DFT results

## low-density amorphous structure of InGaZnO₄ at 4.75 grams per cubic centimetre, In atom (neighbours O at 2.07, 2.11, 2.11, 2.18 and 2.27 Å; nearest metal Zn at 3.28 Å; 3.51 Å from the defect) at an O vacancy holding one H (charge 0; as H on metal; the missing O was bonded to 1 In and 3 Zn; nearest metals Zn at 1.8 Å, Zn at 1.9 Å, In at 2.1 Å, Zn at 2.3 Å and Zn at 3.4 Å)
HSE06 on r2SCAN geometries results
remark: not checked against measurements; a learned potential made the glass; this method's Ga and In couplings were 30 to 70% too small in two measured radicals; the isotropic part lacks core polarization; this form is never the stable one in HSE06
isotropic hyperfine constant A_iso of ¹¹⁵In: 34.6 MHz
smallest-magnitude principal value of the ¹¹⁵In hyperfine tensor: 34.1 MHz
intermediate-magnitude principal value of the ¹¹⁵In hyperfine tensor: 34.4 MHz
strongest principal hyperfine coupling to the indium-115 nucleus: 35.4 MHz

## a-InGaZnO (In:Ga:Zn = 1:1:2), In atom (neighbours O at 2.11, 2.16 and 2.18 Å; H at 2.05 Å; nearest metal Zn at 2.78 Å; 1.63 Å from the defect) with the most spin in its sphere at an O vacancy holding one H (charge 0; as H on metal; the missing O was bonded to 1 In, 1 Ga and 2 Zn; nearest metals In at 1.6 Å, Zn at 2.3 Å, Zn at 2.4 Å, Ga at 2.4 Å and Ga at 3.5 Å)
DFT-r2SCAN results
remark: not checked against measurements; a learned potential made the glass; this method's Ga and In couplings were 30 to 70% too small in two measured radicals; the isotropic part lacks core polarization; this form is never the stable one in HSE06
isotropic hyperfine constant A_iso of ¹¹⁵In: 3788 MHz
smallest-magnitude principal value of the ¹¹⁵In hyperfine tensor: 3715 MHz
intermediate-magnitude principal value of the ¹¹⁵In hyperfine tensor: 3724 MHz
strongest principal hyperfine coupling to the indium-115 nucleus: 3926 MHz